First-principles data

r2SCAN on HSE06 geometries run on θ-Al2O3, Hf atom occupying an Al lattice site neighboring interstitial H, charge -1, spin 1/2, on the Al site with 6 O at a mean 1.93 Å, about Cs symmetry, nucleus: O with 2 Al at 1.75 Å and 1 Hf at 2.16 Å, 2.16 Å from the atom with the most spin (remark: in a test radical the isotropic part was over 25% off the all-electron value) finished: ¹⁷O A_iso = -27.6 MHz, electron–nuclear dipolar coupling constant T for ¹⁷O (A∥ = A_iso + 2T) = -2.58 MHz